{"formula": "InGaZnO4 quenched into the amorphous state at 270 K ps⁻¹", "case": "O atom (bonded to 2 In and 2 Zn at 1.87 to 2.22 Å), defect-free, quenched sample 3", "xc": "HSE06 on r²SCAN geometries", "remark": "such values missed their lab check; a learned potential made the glass", "C_Q (e²qQ/h) of ¹⁷O [MHz]": -1.90}